DFT results

PET-OMat-S (machine-learned potential) predicts that Ni2Ir5Fe2Si (space group P4/mmm, No. 123) has a Hill shear modulus of 109.2 GPa, a Hill Young's modulus E_H of 279.4 GPa, an elastic tensor component C11 of 366.9 GPa, an elastic tensor component C12 of 82.89 GPa, an elastic tensor component C13 of 176.0 GPa and an elastic tensor component C33 of 303.5 GPa.

PET-OMat-S (machine-learned potential) gives Au6MnTi (space group C2/m, No. 12) a Hill shear modulus of 32.87 GPa, a Hill Young's modulus E_H of 90.93 GPa, a VRH Poisson's ratio of 0.383, a polycrystalline longitudinal sound velocity of 3.351 km s⁻¹, a polycrystalline shear wave velocity of 1.458 km s⁻¹ and a Debye temperature from elastic constants of 189.7 K.

DFT-r2SCAN predicts that cubic SnK2Cl6 has a Hill shear modulus of 8.70 GPa, a Hill Young's modulus E_H of 22.25 GPa, an elastic tensor component C11 of 24.60 GPa, an elastic tensor component C12 of 12.81 GPa and an elastic tensor component C44 of 11.29 GPa.

MACE-MPA-0 (machine-learned potential) gives AuAlSnSe4 (space group I-4) a Hill shear modulus of 12.57 GPa, a Hill Young's modulus E_H of 33.12 GPa, an elastic tensor component C11 of 39.67 GPa, an elastic tensor component C12 of 20.12 GPa, an elastic tensor component C13 of 27.66 GPa and an elastic tensor component C33 of 47.88 GPa.